First-principles data

## HfZrV₄ (Cm, no. 8)
r²SCAN results
average nearest-neighbor distance at the 16-coordinate Hf site: 3.061 Å